Computed values

## W₃S₅Te (No. 8)
HSE06+D3(BJ) results
volume: 17.9 Å³ per atom

## Hg₂Al (No. 65)
r2SCAN meta-GGA results
heat of formation: 0.23 eV/atom

## TiRhNi₂ (No. 139)
MACE-MPA-0 (machine-learned potential) results
bulk modulus K: 206 GPa

## LaCuN (P42/mmc)
DFT (PBEsol) results
bulk modulus K: 120 GPa

## SbNS2Cl6 (Immm), at 1.5 GPa
PET-OMat-S+D3(BJ) (machine-learned potential) results
remark: without LO-TO splitting
highest-frequency Γ mode without LO–TO splitting: 1503 cm-1

## CuAl7 (P4/mmm)
r²SCAN+SOC results
remark: doubtful
D(E) averaged from about 0.2 eV below to about 0.2 eV above E_F: 0.336 states/eV per atom

## SrLuAuSTe₂ (No. 63)
PET-OMAD-S+D3(BJ) (machine-learned potential) results
bulk modulus K: 55 GPa

## YGa (No. 63)
PET-OMAD-S (machine-learned potential) results
remark: without LO-TO splitting
highest-frequency Γ mode without LO–TO splitting: 207 cm-1

## CsC₄N₃ (No. 2)
HSE06 hybrid DFT results
theoretical E_g: 4.87 eV

## Fe₂PtPd (No. 123), +2.4% (001) biaxial strain
TPSS results
D(E) averaged from about 0.2 eV below to about 0.2 eV above E_F: 0.742 states/eV per atom
mean Fermi velocity ⟨v_F⟩: 3.981 10⁵ m/s
electron spin polarization in an energy window around E_F: -65.07 %
largest on-site spin moment: 3.048 μ_B

## RbKS5 (Cm)
r2SCAN meta-GGA results
unit-cell parameter a: 9.147 Å
b lattice parameter: 8.762 Å
c-axis length: 6.460 Å
volumetric mass density: 2.170 g/cm³
mean NN distance: 2.404 Å
conventional unit cell angle β: 122.6 degrees

## KTiF₂Cl₂ (No. 123)
PBEsol+U results
net magnetization: 0.17 Bohr magnetons per atom

## Mo3Al (Cmcm)
DFT (PBEsol) results
D(E) averaged from about 0.2 eV below to about 0.2 eV above E_F: 0.907 states/eV per atom
shear modulus (VRH average): 63.43 GPa
aggregate Young's modulus Y (VRH): 173.9 GPa
polycrystalline Poisson's ratio ν (Hill average): 0.371
polycrystalline longitudinal sound velocity: 5.977 km s⁻¹
speed of sound (shear waves, polycrystal): 2.705 km s⁻¹

## Al₃PTe₂ (No. 139)
DFT (PBEsol) results
remark: without LO-TO splitting
highest-frequency Γ mode without LO–TO splitting: 389 cm-1

## Ba2SrSnO (P4/mmm)
HSE06 hybrid DFT results
volume: 30.9 Å³ per atom

## In₃Al₂N₂Sb₃ (No. 160)
r2SCAN meta-GGA results
heat of formation: 0.03 eV/atom